Computed values

Within SevenNet-l3i5 (machine-learned potential), Hf3N (P6322) is found to have an isotropic shear modulus μ (Hill approximation) of 55.97 GPa, a Young's modulus E in the Hill approximation of 146.9 GPa, a C11 of 194.9 GPa, a C12 of 83.58 GPa, a C13 of 102.5 GPa and a C33 of 216.9 GPa.
The (100) surface of Cs2CuAuBr6 (I4/mmm) (15.1 Å film) was studied in DFT-PBEsol, where its ionization potential (IP) equals 5.89 eV.
Within DFT-PBEsol, the (10-11) surface of Ag3Al4 (R-3m) (7.6 Å film) is found to have a density of states within about 0.2 eV of the Fermi energy of 0.402 states/eV per atom.
Sr2Zn4AlSn3 (P-4m2) was studied in hybrid DFT (HSE06), where its density of states within about 0.4 eV of the Fermi energy equals 0.188 states/eV per atom.